Ba2FeSbO6 (P3m1) / r2SCAN meta-GGA / formation energy -2.32 eV/atom